First-principles data

At the HSE06 with spin-orbit coupling level, SrYAgS3 in C2/m shows a difference between the direct and fundamental band gaps (HSE06+SOC) of 0.04 eV and a HSE06 band gap reduction due to spin-orbit coupling of 0.01 eV.

At the HSE06 with spin-orbit coupling level, triclinic barium zinc pyrophosphate in No. 2 shows a difference between the direct and fundamental band gaps (HSE06+SOC) of 0.00 eV and a HSE06 band gap reduction due to spin-orbit coupling of 0.00 eV.

At the HSE06 with spin-orbit coupling level, tetragonal AgCuCdSiS4 in No. 82 shows a difference between the direct and fundamental band gaps (HSE06+SOC) of 0.00 eV and a HSE06 band gap reduction due to spin-orbit coupling of 0.02 eV.

According to HSE06 with spin-orbit coupling, triclinic Ag2HgSiSe3S in No. 1 has a difference between the direct and fundamental band gaps (HSE06+SOC) of 0.10 eV and a HSE06 band gap reduction due to spin-orbit coupling of 0.02 eV.

At the HSE06 with spin-orbit coupling level, tetragonal ScInS3 in No. 141 shows a difference between the direct and fundamental band gaps (HSE06+SOC) of 0.00 eV and a HSE06 band gap reduction due to spin-orbit coupling of 0.02 eV.

At the HSE06 with spin-orbit coupling level, GeO in P212121 shows a difference between the direct and fundamental band gaps (HSE06+SOC) of 0.03 eV and a HSE06 band gap reduction due to spin-orbit coupling of 0.01 eV.

According to HSE06 with spin-orbit coupling, orthorhombic BaSnS3 in No. 62 has a difference between the direct and fundamental band gaps (HSE06+SOC) of 0.23 eV and a HSE06 band gap reduction due to spin-orbit coupling of 0.00 eV.

At the HSE06 with spin-orbit coupling level, orthorhombic PbGeS2 in No. 26 shows a difference between the direct and fundamental band gaps (HSE06+SOC) of 0.43 eV.

According to HSE06 with spin-orbit coupling, spinel cadmium aluminate in No. 227 has a difference between the direct and fundamental band gaps (HSE06+SOC) of 0.00 eV and a HSE06 band gap reduction due to spin-orbit coupling of 0.00 eV.

According to HSE06 with spin-orbit coupling, rhombohedral SbSiTe3 in No. 148 has a difference between the direct and fundamental band gaps (HSE06+SOC) of 0.00 eV and a HSE06 band gap reduction due to spin-orbit coupling of 0.26 eV.

According to HSE06 with spin-orbit coupling, monoclinic Tl2PbZrSe4 in No. 15 has a difference between the direct and fundamental band gaps (HSE06+SOC) of 0.80 eV and a HSE06 band gap reduction due to spin-orbit coupling of 0.27 eV.

According to HSE06 with spin-orbit coupling, rhombohedral LuBiTe3 in No. 160 has a difference between the direct and fundamental band gaps (HSE06+SOC) of 0.00 eV and a HSE06 band gap reduction due to spin-orbit coupling of 1.34 eV.